We ran PBE0-D3(BJ) on the gas-phase reaction Ga(NEt2)3 + H2O → Ga(NEt2)2(OH) + HNEt2 and found that its imaginary frequency of the transition state (absolute value) is 744 cm⁻¹, its d(O-H) of the breaking bond in the transition state is 1.129 Å, its d(Ga-N) of the breaking bond in the transition state is 1.968 Å, its internuclear distance of the partially formed N-H bond in the activated complex is 1.427 Å and its internuclear distance of the partially formed Ga-O bond in the activated complex is 2.065 Å.

When gaseous TaCl3(NMe2)⁻ (singlet, anion of: trichloro(dimethylamido)tantalum) is calculated with ωB97X-D3(BJ) (remark: a ground state's spin is unsure), the largest Cl–Ta–N bond angle is 145 deg.

When rutile TiO2 with 2 Ti replaced by Y and 1 oxygen vacancy in a supercell of 8 formula units (lowest-energy config. found, fully strained (101) epi film on IrO2, SG P1, ideal rutile a, b, c axes) is calculated with PBEsol (remark: not checked against measurements; the rutile cell is partly reconstructed; the cell is polar, so this may be a frozen ferroelectric's response; undoped rutile TiO2 comes out much too soft; includes local shifts around the defects), the P_ionic from formal oxidation states is 30.5 μC/cm2.

We ran transition-state theory on r²SCAN+rVV10 on the reaction HfCp(NMe2)3 → Hf(C5H5)(NMe2)2* + NMe2* (HfCp(NMe2)3 = (cyclopentadienyl)tris(dimethylamido)hafnium) at a full inhibitor layer of 1,2,4-triazole (bound by triazole → C2H3N3*; 3.8 per nm²), less one molecule per cell, on bare ruthenium(0001) (1.57 nm² slab cell, gas phase at 10 Pa) (remark: not checked against measurements; an unconfirmed saddle; the product can fall back, so it assumes a further step that takes 1 s; with estimated vibrations) and found that its log10 of the site-normalized net reaction rate in s⁻¹ at 150 °C, with competing channels neglected is -4.5, its log10 of the site-normalized net reaction rate in s⁻¹ at 250 °C, with competing channels neglected is -7.4 and its log10 of the site-normalized net reaction rate in s⁻¹ at 350 °C, with competing channels neglected is -9.5.

When Fe on Si's site in 4H-SiC [P63mc] (4H polytype, hexagonal (h) Si site, neutral, 1e20 defects/cm³) is calculated with HSE06 (partly with r²SCAN force constants) + T-matrix and Boltzmann transport (remark: the same calculation in r2SCAN missed its lab check; from a small supercell, whose images affect the defect strongly), the avg. phonon-defect scattering rate (ΔIFC only, f = 2 THz) is 0.038 ns⁻¹, the avg. phonon-defect scattering rate (ΔIFC only, f = 3 THz) is 0.19 ns⁻¹, the avg. phonon-defect scattering rate (ΔIFC only, f = 4 THz) is 0.60 ns⁻¹, the avg. phonon-defect scattering rate (ΔIFC only, f = 6 THz) is 3.0 ns⁻¹, the avg. phonon-defect scattering rate (ΔIFC only, f = 8 THz) is 15 ns⁻¹ and the avg. phonon-defect scattering rate (ΔIFC only, f = 12 THz) is 26 ns⁻¹.

When the CH2CH2CH2CH2CHCH ring adsorbed on Pt(111) is calculated with r²SCAN+rVV10//rev-vdW-DF2 (remark: the same calculation in rev-vdW-DF2 missed its lab check on binding energies), the adsorption free energy in the harmonic approximation at 200 °C and 10 Pa is -0.52 eV, the adsorption free energy in the harmonic approximation at 300 °C and 10 Pa is -0.25 eV and the adsorption free energy in the harmonic approximation at 400 °C and 10 Pa is 0.01 eV.

When Cl on O's site in beta-Ga2O3 [C2/m] (threefold (two octahedral Ga neighbors) O site, charge +1, no free-carrier scattering, 1e20 defects/cm³) is calculated with r²SCAN + T-matrix and Boltzmann transport (remark: this method missed its lab check on dopants that give free carriers), the average phonon-defect scattering rate at 1.5 THz due to the mass difference only is 0.031 ns⁻¹, the average phonon-defect scattering rate at 2 THz due to the mass difference only is 0.11 ns⁻¹, the average phonon-defect scattering rate at 3 THz due to the mass difference only is 0.49 ns⁻¹, the average phonon-defect scattering rate at 4 THz due to the mass difference only is 5.1 ns⁻¹ and the average phonon-defect scattering rate at 6 THz due to the mass difference only is 16 ns⁻¹.

We ran transition-state theory on r²SCAN-D4//PBE0-D3(BJ) on the gas-phase reaction GaCl2(OtBu) → GaCl2(OH) + Me2C=CH2 (remark: not checked against measurements) and found that its log10[k∞(200 °C)/s⁻¹] is -8.1, its log10[k∞(300 °C)/s⁻¹] is -4.1 and its log10[k∞(400 °C)/s⁻¹] is -1.4.

When a peroxide O-O dimer (self-trapped holes, defect charge +2) in amorphous In-Zn-O (1:1 In:Zn) is calculated with HSE06 (remark: a learned potential made the glass; not checked against measurements, and a related check on crystals missed), the standard deviation among valence-band-edge sites of the +2/0 charge-state transition level is 0.25 eV and the standard deviation of the (+2/0) charge transition level above the VBM, across sites at the top of the valence band is 0.23 eV.

We ran r²SCAN+rVV10 on the reaction O-H* + O-SiH(NMe2)2* → (O)2SiH(NMe2)* + HNMe2 (later ligand exchange; following O-H* + SiH(NMe2)3 → O-SiH(NMe2)2* + HNMe2; the grafted Si is bonded to one O of the surface) on amorphous InGaZnO4 with 6.9 OH/nm² (A = 1.16 nm² per surface cell) (remark: this method missed its lab check on barriers; may be largely strain; one patch of a glass that a learned potential made) and found that its ΔE‡ is 1.29 eV, its reverse barrier from the adsorbed products is 0.71 eV and its overall barrier height, largest energy difference between any state and a later, higher one, counting desorption is 1.29 eV.

When the first intermediate in the aqueous cleavage of the Si-N bond of SiF-NH at a corner of the cage Si4(NH)6, whose other corners bear H (a cluster model of silicon nitride) by water (3 further explicit waters, in pure water, associative path; at this point: adduct) is calculated with ωB97M-V/SMD//B3LYP-D4, the Wiberg index of the scissile Si–N bond to the leaving group is 0.71, the charge of the central Si in Knizia's intrinsic atomic orbital scheme is 1.81 e, the IAO charge q(N) of the leaving atom is -1.18 e and the new-bond Si–O Wiberg index is 0.72.

We ran B2GP-PLYP-D3(BJ)//ωB97X-D3(BJ) on the gas-phase dipolar dissociation e⁻ + Cu(CO) → CO⁺ + Cu⁻ + e⁻ (remark: not checked against measurements) and found that its E_th (thermochemical, 0 K) is 13.41 eV.

We ran B3LYP-D4/C-PCM with no outer waters on [PtCl3(OH)3]2- (solvent: water) (octahedral coordination, spin singlet) and found that its highest harmonic frequency is 3758 cm⁻¹.

We ran LAK ΔSCF on r²SCAN geometries on a Ga atom (neighbours O at 1.80, 1.90, 1.90, 1.97 and 2.00 Å; nearest metal Ga at 2.87 Å; 2.33 Å from the defect) at interstitial H (charge +1; as a hydroxyl; nearest metals Ga at 2.3 Å, Ga at 2.5 Å, Ga at 2.5 Å, In at 2.6 Å and Zn at 3.0 Å) in amorphous In-Ga-Zn-O (In:Ga:Zn = 2:2:1) (remark: not checked against measurements; a learned potential made the glass; without the cell's charged background, about 0.2 eV higher per unit of positive charge) and found that its Ga 2p XPS binding energy shift vs. the mean over Ga atoms in the defect-free film is 0.18 eV.

When the SiH(OH)2-NHSiH3 + H3PO4 reaction in water (Si–N bond breaking, silicon nitride cluster model) (associative attack at 1 molar etchant, with 3 more water molecules included explicitly) is calculated with ωB97M-V/SMD//B3LYP-D4 (remark: this method missed its lab check; ωB97M-V's Si-N barriers are far below those from measured etch rates), the Gibbs free energy barrier at 25 °C (largest rise from the reactants or any preceding minimum) is 42.7 kJ mol⁻¹, the log10 of the pseudo-first-order Eyring rate constant per bond in s⁻¹ at 25 °C and 1 mol/L etchant is 5.3 and the Eyring log(k_2/M⁻¹ s⁻¹) per bond at 25 °C and infinite dilution is 5.3.

We ran rev-vdW-DF2 on adsorbed (CH3)3CN on Si-terminated tetragonal MoSi2(112) (remark: this method missed its lab check) and found that its E_form (ref. CH4(g), NH3(g), H2(g)) is 1.70 eV.

We ran transition-state theory on ωB97M-V//r²SCAN+rVV10 on the reaction SiMe(NMe2)3 → SiC7H21N3(H)* (in which the surface's O-H bond parts, with what it took from the surface in brackets; SiMe(NMe2)3 = tris(dimethylamino)(methyl)silane) on amorphous SiO2 with 4.1 OH/nm² (1.45 nm² slab cell, gas phase at 10 Pa) (remark: r2SCAN+rVV10 missed its lab check on sticking probabilities; one patch of a glass that a learned potential made; the adsorbed and transition states count from slightly different forms of the surface; the reference surface relaxed to a lower form; the slab has a lower form) and found that its Arrhenius activation energy of the surface reaction starting from the adsorbed state at 250 °C is 0.26 eV, its log10 of the rate constant from the adsorbed state in s⁻¹ at 250 °C is 11.6 and its log10 of the site-normalized forward reaction rate in s⁻¹ at 250 °C, treating the reaction as irreversible is 4.2.

When a Ga atom (bonded to 4 O; 3.61 Å from the defect) at an O vacancy (charge +2; the missing O was bonded to 2 In, 1 Ga and 1 Zn; nearest metals In at 2.1 Å, Ga at 2.2 Å, Zn at 2.5 Å, Zn at 3.6 Å and In at 3.6 Å) in amorphous In-Ga-Zn-O (In:Ga:Zn = 1:3:2) is calculated with LAK on r²SCAN geometries (remark: such values missed their lab check; a learned potential made the glass), the gallium-71 quadrupolar coupling C_Q is 9.5 MHz.

When Si incorporated on the W sublattice in WC [#187] is calculated with PBEsol on r²SCAN geometries (remark: not checked against measurements), the Si impurity formation energy, referenced to bulk Si and bulk W is 4.16 eV.

When a 4-layer stack of H-MoTe2 in AbA BcB CaC AcA stacking (sites labeled bottom to top, uppercase for anions and lowercase for cations) is calculated with rev-vdW-DF2 (remark: not checked against measurements), the ΔV (electrostatic potential averaged over atomic sites, layer 2 − layer 1, counted from the bottom) is -47.8 mV, the ΔV (electrostatic potential averaged over atomic sites, layer 3 − layer 2, counted from the bottom) is -56.5 mV and the ΔV (electrostatic potential averaged over atomic sites, layer 4 − layer 3, counted from the bottom) is -11.4 mV.

When the V + V system (two neutral atoms in free space) (lowest electronic state found, interaction energy divided by the bare nuclear Coulomb repulsion) is calculated with scalar-relativistic r²SCAN (remark: not checked against measurements; r2SCAN's free V atom has a configuration that isn't the lowest in CCSD(T)), the screening function φ(0.8 Å) is 0.0163, the screening function φ(0.9 Å) is 0.0104, the screening function φ(1 Å) is 0.00663, the screening function φ(1.1 Å) is 0.00404, the screening function φ(1.2 Å) is 0.00226 and the screening function φ(1.3 Å) is 0.00106.

We ran PBEsol on B_i migration in Cu [#225] (path: the lowest for long-range travel) and found that its barrier height for migration is 0.95 eV.

We ran r2SCAN on AlN [P63mc] (wurtzite structure, in shear on (10-10) along [0001], other stresses relaxed) (remark: past the first instability in r2SCAN) and found that its true stress in shear at 28% strain is 29.9 GPa, its true stress in shear at 31.5% strain is 30.5 GPa, its true stress in shear at 32.4% strain is 30.4 GPa and its true stress in shear at 33.2% strain is 28.3 GPa.

We ran B2GP-PLYP-D3(BJ)//ωB97X-D3(BJ) on the reaction SnO(g) → Sn(g) + O(g) (remark: not checked against measurements; an atom's spin-orbit lowering may be too small) and found that its bond cleavage energy at 0 K is 5.51 eV.

We ran HSE06 on r²SCAN+rVV10 geometries on brookite TiO2 with 2 Al for Ti and 2 Sb for Ti in 8 formula units (lowest arrangement found, stress-free) (remark: the same calculation in r2SCAN+rVV10 missed its lab check; these methods wrongly put other TiO2 phases below rutile; the brookite cell's phonons weren't tested) and found that its relative phase energy E − E(rutile) is 69.8 meV per formula unit.

When the gas-phase dissociative ionization e⁻ + InMe(NH2)2 → InMe(NH2)⁺ + NH2 + 2 e⁻ is calculated with ωB97M-V//ωB97X-D3(BJ) (remark: not checked against measurements), the E_th (thermochemical, 0 K) is 9.38 eV.

We ran HSE06 ΔSCF on r²SCAN+rVV10 geometries on a C atom (in CH3AlCl; bonded to 3 H and Al) of reacted AlMe2Cl (split into CH3AlCl (on Ge) and CH3 (on Ge)) on bare Ge(100) in the p(2×2) buckled-dimer reconstruction (surface concentration Γ = 0.78 nm⁻²) (remark: its lab check passed, but had no case like this; other products may be lower) and found that its C 1s XPS binding energy referred to the vacuum level of the surface before adsorption and calibrated to a single measured peak is 287.74 eV.

When monoclinic (P21/c) Hf0.5Zr0.5O2 where La and Ti occupy 12.5% and 6.25% of the cation sites and compensating vacancies occupy 3.12% of the O sites (relaxed lattice parameters and positions (zero stress), one Hf13Zr13La4Ti2O62 SQS, no configurational averaging) is calculated with r2SCAN (remark: not checked against measurements), the shortest lattice parameter of the pseudocubic cell is 5.183 Å, the intermediate pseudocubic lattice parameter is 5.219 Å and the max(a_pc, b_pc, c_pc) is 5.365 Å.

When the aqueous cleavage of the Ge-O bond of Ge(OH)3-OSiH3 (a cluster model of SiGe's oxide) by two HF (extra explicit H2O: 3, etchant: 1 mol/L, preassociated, mechanism: associative) is calculated with PBE0-D3(BJ)/SMD//B3LYP-D4 (remark: this method missed its lab check; the change with temperature is unreliable), the base-10 logarithm of the per-bond Eyring rate in s⁻¹ at 80 °C and a pre-associated etchant concentration of 1 mol L⁻¹ is 3.1.

When the gas-phase dissociative ionization e⁻ + AlMe2Ph → AlMePh + CH3⁺ + 2 e⁻ is calculated with CCSD(T)//ωB97X-D3(BJ) (remark: not checked against measurements), the E_th (thermochemical, 0 K) is 13.38 eV.

When Al(C2H5)2I adsorbed on Al/Sc-terminated Al3Sc(111) is calculated with r²SCAN+rVV10//rev-vdW-DF2 (remark: the same calculation in rev-vdW-DF2 missed its lab check; an adsorbate has partly split; some starts fell apart, so it may be short-lived), the energy of adsorption (negative = exothermic) is -2.07 eV and the ΔE_f [Al(s), CH4(g), HI(g), H2(g) reference] is 0.03 eV.

When a single Sb adatom on a suspended Sb monolayer with the buckled hexagonal structure is calculated with rev-vdW-DF2, the most stable charge state for E_F at midgap is 0.00 e.